Simulation summary

V2SSe3 (space group P3m1), -2% (0001) biaxial strain; r²SCAN+rVV10; density of states within about 0.2 eV of the Fermi level: 0.138 states/eV per atom; spin polarisation near the Fermi level: -26.61 %; largest spin moment on one atom: 1.027 μB